| Formula | Symmetry | Case | Method | Remark | Result |
|---|---|---|---|---|---|
| ZrN (zirconium(III) nitride) | Fm-3m | free-standing 1.13 nm thick (110) film, at 300 K, for charge transport in the [1-10] direction in a slab of 7 atomic planes | RPBE on rescaled r2SCAN geometries | not checked against measurements | conductance per unit width in the ballistic limit (Fermi energy shifted by -0.2 eV) 10.4 G₀/nm; conductance per unit width in the ballistic limit (Fermi energy shifted by -0.1 eV) 10.6 G₀/nm; conductance per unit width in the ballistic limit (Fermi energy shifted by +0.1 eV) 11.7 G₀/nm; conductance per unit width in the ballistic limit (Fermi energy shifted by +0.2 eV) 11.6 G₀/nm |
| Nb | Im-3m | free-standing 1.82 nm thick (111) film, 19 atomic layers, 300 K, current along [1-21] | PBEsol + non-self-consistent spin-orbit coupling on rescaled r2SCAN geometries | not checked against measurements; functionals differ widely on its moments | ballistic conductance normalised to width 14.8 G₀/nm; Sharvin conductance per unit area 0.637 ×10¹⁵ S/m²; per-area ballistic conductance ratio (G/A)/(G/A)_bulk 0.331; σ/σ_bulk in the constant relaxation time approximation with τ = τ_bulk 0.133 |
| Au (gold) | Fm-3m | free-standing 0.71 nm thick (111) film, 3-atomic-layer slab, ordered H adsorption on the top side at a coverage of 6.8 × 10¹⁴ atoms/cm², conduction along [1-21] at 300 K | PBEsol on rescaled r2SCAN geometries | not checked against measurements | ballistic conductance normalised to width 6.84 G₀/nm; Sharvin conductance per unit area 0.750 ×10¹⁵ S/m²; per-area ballistic conductance ratio (G/A)/(G/A)_bulk 0.849; σ/σ_bulk in the constant relaxation time approximation with τ = τ_bulk 0.609; ballistic conductance ratio G/G_clean (same crystallographic direction) 0.816 |
| Os2Al3 | I4/mmm | free-standing 0.67 nm thick (101) film, 11 atomic layers, both faces Al-terminated and cut 0.59 Å above the next Al layer, 300 K, current along [1-1-1] | PBEsol on rescaled r2SCAN geometries | not checked against measurements | conductance per unit width in the ballistic limit (Fermi energy shifted by -0.2 eV) 3.63 G₀/nm; conductance per unit width in the ballistic limit (Fermi energy shifted by -0.1 eV) 4.10 G₀/nm; conductance per unit width in the ballistic limit (Fermi energy shifted by +0.1 eV) 3.43 G₀/nm; conductance per unit width in the ballistic limit (Fermi energy shifted by +0.2 eV) 3.00 G₀/nm |
| Pt2Al3 | P-3m1 | free-standing 1.48 nm thick (01-12) film, at 300 K, for charge transport in the [2-1-10] direction in a slab of 21 atomic planes | r2SCAN | not checked against measurements | conductance per unit width in the ballistic limit (Fermi energy shifted by -0.2 eV) 10.1 G₀/nm; conductance per unit width in the ballistic limit (Fermi energy shifted by -0.1 eV) 10.3 G₀/nm; conductance per unit width in the ballistic limit (Fermi energy shifted by +0.1 eV) 7.83 G₀/nm; conductance per unit width in the ballistic limit (Fermi energy shifted by +0.2 eV) 7.29 G₀/nm |
| Ag (metallic silver) | Fm-3m | free-standing 0.71 nm thick (111) film, 3-atomic-layer slab, ordered N adsorption on the top side at a coverage of 6.9 × 10¹⁴ atoms/cm², conduction along [1-21] at 300 K | RPBE on rescaled r2SCAN geometries | not checked against measurements | ballistic conductance normalised to width 3.54 G₀/nm; Sharvin conductance per unit area 0.376 ×10¹⁵ S/m²; per-area ballistic conductance ratio (G/A)/(G/A)_bulk 0.453; σ/σ_bulk in the constant relaxation time approximation with τ = τ_bulk 0.225; ballistic conductance ratio G/G_clean (same crystallographic direction) 0.434 |
| HfSi2 (hafnium disilicide) | Cmcm | free-standing 1.82 nm thick (001) film, at 300 K, for charge transport in the [1-10] direction in a slab of 10 atomic planes | RPBE on rescaled r2SCAN geometries | not checked against measurements | ballistic conductance normalised to width 4.36 G₀/nm; Sharvin conductance per unit area 0.184 ×10¹⁵ S/m²; per-area ballistic conductance ratio (G/A)/(G/A)_bulk 0.734; σ/σ_bulk in the constant relaxation time approximation with τ = τ_bulk 0.522 |
| CoSi | P213 | free-standing 1.75 nm thick (100) film, 32 atomic layers, both faces Co/Si-terminated and cut 0.87 Å above the next Co/Si layer, with 5.2 H atoms/nm² adsorbed in an ordered layer on the top face, 300 K, current along the more conductive in-plane <100> axis | RPBE on rescaled r2SCAN geometries | not checked against measurements; functionals differ widely on its moments | conductance per unit width in the ballistic limit (Fermi energy shifted by -0.2 eV) 6.13 G₀/nm; conductance per unit width in the ballistic limit (Fermi energy shifted by -0.1 eV) 4.80 G₀/nm; conductance per unit width in the ballistic limit (Fermi energy shifted by +0.1 eV) 4.74 G₀/nm; conductance per unit width in the ballistic limit (Fermi energy shifted by +0.2 eV) 4.80 G₀/nm |
| TaSi2 (tantalum disilicide) | P6222 | free-standing 1.75 nm thick (0001) film, at 300 K, for charge transport in the [10-10] direction in a slab of 8 atomic planes | r2SCAN | not checked against measurements | ballistic conductance normalised to width 9.44 G₀/nm; Sharvin conductance per unit area 0.419 ×10¹⁵ S/m²; per-area ballistic conductance ratio (G/A)/(G/A)_bulk 1.18; σ/σ_bulk in the constant relaxation time approximation with τ = τ_bulk 0.805 |
| Cu2Al3 | P-3m1 | free-standing 0.5 nm thick (0001) film, 5-atomic-layer slab, both surfaces Al-terminated, unrelaxed spacing of 0.95 Å to the subsurface Cu layer, T = 300 K, transport along [11-20] | RPBE on rescaled r2SCAN geometries | not checked against measurements | conductance per unit width in the ballistic limit (Fermi energy shifted by -0.2 eV) 6.97 G₀/nm; conductance per unit width in the ballistic limit (Fermi energy shifted by -0.1 eV) 6.91 G₀/nm; conductance per unit width in the ballistic limit (Fermi energy shifted by +0.1 eV) 5.65 G₀/nm; conductance per unit width in the ballistic limit (Fermi energy shifted by +0.2 eV) 5.37 G₀/nm |
| WSi2 (tungsten silicide) | I4/mmm | free-standing 1.14 nm thick (110) film, 5-atomic-layer slab, ordered Cl adsorption on the top side at a coverage of 5.6 × 10¹⁴ atoms/cm², conduction along [1-10] at 300 K | PBEsol + non-self-consistent spin-orbit coupling on rescaled r2SCAN geometries | not checked against measurements | ballistic conductance normalised to width 5.72 G₀/nm; Sharvin conductance per unit area 0.390 ×10¹⁵ S/m²; per-area ballistic conductance ratio (G/A)/(G/A)_bulk 2.96; σ/σ_bulk in the constant relaxation time approximation with τ = τ_bulk 1.37; ballistic conductance ratio G/G_clean (same crystallographic direction) 0.914 |
| MoP (molybdenum monophosphide) | P-6m2 | free-standing 1.13 nm thick (11-20) film, 7-atomic-layer slab, ordered N adsorption on the top side at a coverage of 5.6 × 10¹⁴ atoms/cm², conduction along [1-100] at 300 K | PBEsol + non-self-consistent spin-orbit coupling on rescaled r2SCAN geometries | not checked against measurements; functionals differ widely on its moments | ballistic conductance normalised to width 4.35 G₀/nm; Sharvin conductance per unit area 0.300 ×10¹⁵ S/m²; per-area ballistic conductance ratio (G/A)/(G/A)_bulk 0.484; σ/σ_bulk in the constant relaxation time approximation with τ = τ_bulk 0.149; ballistic conductance ratio G/G_clean (same crystallographic direction) 1.28 |